Calculated properties

| Formula | Symmetry | System | Theory | Remark | Formation energy [eV] |
|---|---|---|---|---|---|
| CdAl₂SnO₆ | R3, #146 | Va_Cd⁰, 40-atom supercell, elemental reference states | r2SCAN meta-GGA | - | 5.9 |
| mercuric bromide | P-3m1, #164 | Cuᵢ⁰, 27-atom simulation cell, Br-rich chemical potentials | r²SCAN+D3(BJ) | doubtful | 1.0 |
| CdBiSb | P1, #1 | Va_Cd⁰ (site 2 of 2), 36-atom supercell, elemental reference states | r²SCAN+D3(BJ)-ATM | - | 0.3 |
| Pd7ZnAs2Te2 | I4/mmm | neutral Te-on-As antisite, 24-atom cell, from the pure elements | MS-B86bl | doubtful: it includes the strain energy of another functional's geometry | 0.0 |
| Ti₅Sn₂ | C2/m, #12 | Va_Sn⁰, 28-atom simulation cell, Sn-rich chemical potentials | r2SCAN meta-GGA | - | 3.6 |
| In6AlSb7 | P1 | neutral Sb vacancy (site 1 of 7), 28-atom cell, from the pure elements | PET-OMat-S (machine-learned potential) | - | 2.2 |
| HfZrNb₂Sn₂ | I4mm, #107 | Nb_Sn⁰ (next to 1 Hf, 4 Nb and 4 Zr), 30-atom supercell, elemental reference states | HSE06 hybrid DFT | doubtful: it includes the strain energy of another functional's geometry | 3.3 |
| HfPdNiAl | P-6m2 | neutral Al-on-Pd antisite, 32-atom cell, from the pure elements | r2SCAN meta-GGA | - | 0.7 |
| ZrMnZn₄ | F-43m, #216 | Mn_Zn⁰, 24-atom supercell, elemental reference states | HSE06 hybrid DFT | doubtful: it includes the strain energy of another functional's geometry | -0.1 |
| InTeI | C2/m, #12 | Va_In⁰, 36-atom supercell, elemental reference states | r²SCAN+D3(BJ)-ATM | doubtful: it includes the strain energy of another functional's geometry | 2.9 |
| CdZn₆Te₇ | R3m, #160 | Va_Te⁰ (site 5 of 7), 42-atom supercell, elemental reference states | mBEEF | doubtful: it includes the strain energy of another functional's geometry | 3.2 |
| MnRh₂In | P4/mmm, #123 | In_Rh⁰, referenced to the elemental phases, 32 atoms per supercell, biaxial ε_∥ = -1% in (001) | SOGGA11 | doubtful: it includes the strain energy of another functional's geometry | 2.1 |